DFT results

When Ca₂Ni₂GaC in #71 is calculated with r2SCAN+rVV10, the density of states within about 0.2 eV of the Fermi level is 0.409 states/eV per atom.